With PBEsol on r2SCAN geometries, we obtain for Rh dissolved in WC (No. 187) (element-rich limits at μ$_{i}$ = μ$_{i}$(pure element) or where a vacancy formation energy reaches zero, other compounds neglected) (remark: the same calculation in r2SCAN missed its lab check) an activation energy for W-vacancy-mediated diffusion at equilibrium under W-rich conditions, referenced to the most stable site of 10.19 eV and an equilibrium activation energy for diffusion by the W vacancy mechanism, relative to its most stable site (C-rich limit) of 9.70 eV.